1. amorphous In-Ga-Zn-O (In:Ga:Zn = 3:2:1), In atom (bonded to 5 O; 2.68 Å from the defect) at interstitial H (charge -1; as H on metal; nearest metals In at 1.9 Å, In at 1.9 Å, Zn at 2.3 Å, In at 2.7 Å and Ga at 3.3 Å): r²SCAN (remark: such values missed their lab check, which had only other elements; a learned potential made the glass; usually not the lowest form at this charge) ¹¹⁵In quadrupolar coupling constant C_Q 211 MHz, asymmetry parameter of the nuclear quadrupole interaction 0.45
2. amorphous In2O3, In atom (bonded to 6 O; 3.88 Å from the defect) at an O vacancy with one H 3.3 Å away (charge -1; as H on metal; the missing O was bonded to 3 In; the metals nearest to the vacant site are In at 1.4 Å, In at 1.9 Å, In at 2.3 Å, In at 3.1 Å and In at 3.8 Å): LAK on r²SCAN geometries (remark: such values missed their lab check, which had only other elements; a learned potential made the glass; metals trap two of the electrons, and in HSE06 such forms are almost never as stable as charge +1; the sign means little, as η is near 1) ¹¹⁵In quadrupolar coupling constant C_Q 152 MHz
3. amorphous In-Zn-O with In:Zn = 5:1, In atom (bonded to 6 O at 2.07 to 2.51 Å), defect-free, melt-quenched sample 6: r²SCAN (remark: such values missed their lab check, which had only other elements; a learned potential made the glass) ¹¹⁵In quadrupolar coupling constant C_Q -233 MHz, asymmetry parameter of the nuclear quadrupole interaction 0.67
4. amorphous In-Ga-Zn oxide (In:Ga:Zn = 2:1:3), In atom (bonded to 6 O at 2.10 to 2.44 Å), defect-free, quenched sample 7: HSE06 on r²SCAN geometries (remark: such values missed their lab check, which had only other elements; a learned potential made the glass) ¹¹⁵In quadrupolar coupling constant C_Q 195 MHz
5. amorphous In-Ga-O with In:Ga = 2:1, In atom (bonded to 6 O at 2.11 to 2.26 Å), defect-free, melt-quenched sample 3: HSE06 on r²SCAN geometries (remark: such values missed their lab check, which had only other elements; a learned potential made the glass) ¹¹⁵In quadrupolar coupling constant C_Q 155 MHz
6. amorphous In-Ga-Zn-O (In:Ga:Zn = 4:1:1), In atom (bonded to 6 O; to 5 O without the defect; 3.92 Å from the defect) at an O vacancy (charge 0; the missing O was bonded to 4 In; nearest metals In at 1.9 Å, In at 2.2 Å, In at 2.3 Å, In at 2.7 Å and In at 3.9 Å): LAK on r²SCAN geometries (remark: such values missed their lab check, which had only other elements; a learned potential made the glass; the sign means little, as η is near 1) ¹¹⁵In quadrupolar coupling constant C_Q -203 MHz
7. amorphous In-Ga-O with In:Ga = 1:2, In atom (bonded to 5 O; 3.03 Å from the defect) at an O vacancy holding two H (charge +2; as one H on metal and a hydroxyl; the missing O was bonded to 1 In and 2 Ga; nearest metals Ga at 1.9 Å, In at 2.2 Å, Ga at 2.5 Å, Ga at 2.8 Å and Ga at 3.6 Å): HSE06 on r²SCAN geometries (remark: such values missed their lab check, which had only other elements; a learned potential made the glass) ¹¹⁵In quadrupolar coupling constant C_Q 315 MHz
8. amorphous In-Zn-O with In:Zn = 2:1, In atom (bonded to 5 O at 2.08 to 2.20 Å), defect-free, melt-quenched sample 8: r²SCAN (remark: such values missed their lab check, which had only other elements; a learned potential made the glass) ¹¹⁵In quadrupolar coupling constant C_Q 129 MHz, asymmetry parameter of the nuclear quadrupole interaction 0.86
9. amorphous In-Ga-O with In:Ga = 1:1, In atom (bonded to 5 O; 2.58 Å from the defect) at interstitial H (charge +1; as a hydroxyl; nearest metals In at 2.4 Å, Ga at 2.4 Å, Ga at 2.5 Å, In at 2.6 Å and In at 3.8 Å): LAK on r²SCAN geometries (remark: such values missed their lab check, which had only other elements; a learned potential made the glass) ¹¹⁵In quadrupolar coupling constant C_Q 180 MHz
10. amorphous In-Ga-O with In:Ga = 3:1, In atom (bonded to 6 O at 2.10 to 2.36 Å) (the highest in coupling of 3 such), defect-free, melt-quenched sample 8: r²SCAN (remark: such values missed their lab check, which had only other elements; a learned potential made the glass; the sign means little, as η is near 1) ¹¹⁵In quadrupolar coupling constant C_Q 144 MHz, asymmetry parameter of the nuclear quadrupole interaction 0.98
11. amorphous In-Zn-O with In:Zn = 1:3, In atom (bonded to 4 O at 2.01 to 2.10 Å), defect-free, melt-quenched sample 5: r²SCAN (remark: such values missed their lab check, which had only other elements; a learned potential made the glass) ¹¹⁵In quadrupolar coupling constant C_Q 285 MHz, asymmetry parameter of the nuclear quadrupole interaction 0.67
12. amorphous In-Ga-Zn-O (In:Ga:Zn = 10:1:1), In atom (bonded to 6 O at 2.09 to 2.31 Å) (the higher in coupling of 2 such), defect-free, melt-quenched sample 5: HSE06 on r²SCAN geometries (remark: such values missed their lab check, which had only other elements; a learned potential made the glass) ¹¹⁵In quadrupolar coupling constant C_Q 222 MHz
13. amorphous In-Ga-Zn-O (In:Ga:Zn = 2:3:1), In atom (with a share of the trapped electrons; neighbours O at 2.08, 2.16, 2.16 and 2.51 Å; nearest metal Ga at 2.71 Å; 1.9 Å from the defect) at an O vacancy (charge 0; the missing O was bonded to 2 In and 2 Ga; nearest metals In at 1.9 Å, Ga at 1.9 Å, Ga at 2.4 Å, In at 2.4 Å and In at 3.6 Å): HSE06 on r²SCAN geometries (remark: such values missed their lab check, which had only other elements; a learned potential made the glass) ¹¹⁵In quadrupolar coupling constant C_Q -209 MHz, asymmetry parameter of the nuclear quadrupole interaction 0.49
14. amorphous In-Ga-Zn-O (In:Ga:Zn = 1:3:6), In atom (bonded to 5 O; 3.75 Å from the defect) at an O vacancy (charge 0; the missing O was bonded to 1 Ga and 3 Zn; nearest metals Ga at 1.6 Å, Zn at 1.7 Å, Zn at 1.8 Å, Zn at 2.7 Å and Zn at 3.0 Å): r²SCAN (remark: such values missed their lab check, which had only other elements; a learned potential made the glass) ¹¹⁵In quadrupolar coupling constant C_Q 253 MHz, asymmetry parameter of the nuclear quadrupole interaction 0.69
15. amorphous InGaZnO4 (a-InGaZnO4), In atom (bonded to 5 O; 2.20 Å from the defect) at an O vacancy (charge +2; the missing O was bonded to 1 In and 2 Zn; nearest metals Zn at 2.0 Å, In at 2.2 Å, Zn at 2.4 Å, Ga at 2.7 Å and Ga at 2.7 Å): HSE06 on r²SCAN geometries (remark: such values missed their lab check, which had only other elements; a learned potential made the glass; the sign means little, as η is near 1) ¹¹⁵In quadrupolar coupling constant C_Q 275 MHz